Computed values

compound	case	functional	remark	result
4H-SiC (P63mc) with Sb on 6.25% of the Si sites (3.0×10²¹ cm⁻³)	periodic array of neutral dopants, site beside 4 C (quasi-cubic), at the undoped r2SCAN lattice, site symmetry 3m, no spin-orbit coupling	DFT (r2SCAN)	not checked against measurements; another form is close in energy, and other methods may prefer it	electron–dopant coupling strength (RMS matrix element × cell volume, Δk = 1.18 Å⁻¹, 0.00 eV from the CB edge) 12 eV Å³
Ge-doped 3C-SiC (F-43m, 7.6×10²⁰ cm⁻³, 1.56% of C sites substituted)	periodic neutral impurities, r2SCAN lattice of the undoped host, spin-orbit coupling neglected	DFT (r2SCAN)	not checked against measurements	electron–dopant coupling strength (RMS matrix element × cell volume, Δk = 1.44 Å⁻¹, 0.00 eV from the CB edge) 60 eV Å³